Computed values

orthorhombic LaTiO3 in Pnma, (001) surface, 11.0 Å film
functional: SevenNet-l3i5 (machine-learned potential)
surface energy: 0.88 J m-2

Sr4BiSb in I4mm, (100) surface, 10.0 Å film
functional: PET-OMat-S (machine-learned potential)
surface energy: 0.35 J m-2

NbScB2 in #31, (1 0 0) surface, 4.7 Å film
functional: MACE-MPA-0 (machine-learned potential)
surface energy: 2.35 J m-2

TaInS2Se2 in #14, (0 0 1) surface, 6.3 Å film
functional: PBEsol
surface energy: 0.31 J m-2

dicopper oxide in #224, (1 1 1) surface, 7.3 Å film
functional: MACE-MPA-0 (machine-learned potential)
surface energy: 0.79 J m-2

B2 nickel monoaluminide, (1 1 0) surface, 10.2 Å film
functional: LDA
remark: doubtful: it includes the strain energy of another functional's geometry
surface energy: 2.00 J m-2

ordered Mg0.5Zn0.5O in #166, (10-10) surface, 3.5 Å film
functional: PBE
surface energy: 1.40 J m-2

ferroelectric orthorhombic hafnium dioxide, (0 1 0) surface, 15.1 Å film
functional: MACE-MPA-0 (machine-learned potential)
surface energy: 1.64 J m-2

MnLaSi2 in #63, (0 0 1) surface, 4.0 Å film
functional: r2SCAN
remark: doubtful: it includes the strain energy of another functional's geometry
surface energy: 1.24 J m-2

ordered Hf0.5Zr0.5O2 in #59, (0 1 0) surface, 7.1 Å film
functional: CHGNet 0.3.0+D3(BJ) (machine-learned potential)
surface energy: 1.15 J m-2

Zr4C3N in #166, (11-20) surface, 6.6 Å film
functional: LDA
remark: doubtful: it includes the strain energy of another functional's geometry
surface energy: 3.43 J m-2

PbMgNa2 in #194, (10-10) surface, 13.4 Å film
functional: LDA
surface energy: 0.80 J m-2

ordered Ga0.25Al0.75P0.25As0.75 in #8, (0 1 0) surface, 10.0 Å film
functional: SevenNet-0 (machine-learned potential)
surface energy: 0.64 J m-2

NiPdFe in #44, (0 1 0) surface, 8.8 Å film
functional: BLYP
remark: doubtful: it includes the strain energy of another functional's geometry
surface energy: 1.62 J m-2

Al4TaTi in #38, (0 1 0) surface, 7.8 Å film
functional: PBE
remark: doubtful: it includes the strain energy of another functional's geometry
surface energy: 1.75 J m-2

B11 CuTi, (0 0 1) surface, 17.5 Å film
functional: LDA
surface energy: 3.11 J m-2

B2 RuSc in #221, (1 1 0) surface, 6.7 Å film
functional: LDA (VWN)
remark: doubtful: it includes the strain energy of another functional's geometry
surface energy: 2.28 J m-2

α-cristobalite-like carbon dioxide, (1 0 0) surface, 9.9 Å film
functional: LDA
surface energy: 0.56 J m-2

AuCo3 in #221, (1 1 1) surface, 6.3 Å film
functional: MACE-MPA-0 (machine-learned potential)
surface energy: 1.45 J m-2

MnSeO3 in Pnma, (100) surface, 12.0 Å film
functional: r2SCAN
remark: not the ground state
surface energy: 0.56 J m-2

schiavinatoite (BNbO4), (1 1 0) surface, 6.6 Å film
functional: MACE-MPA-0 (machine-learned potential)
surface energy: 1.27 J m-2

ordered Ta0.25Nb0.75 in #225, (1 1 0) surface, 4.6 Å film
functional: PBEsol
surface energy: 2.41 J m-2

Ag3Mg in #139, (1 0 0) surface, 6.1 Å film
functional: PBEsol
surface energy: 1.12 J m-2

MgSiN2 in R3m, (11-20) surface, 9.2 Å film
functional: r2SCAN
remark: doubtful: it includes the strain energy of another functional's geometry
surface energy: 1.07 J m-2